Computed values

crystal; space group; method; average volume per atom [Å^3/atom]
Mg-Zn-Ir compound MgZn2Ir; Fm-3m, cubic; r2SCAN+SOC; 14.4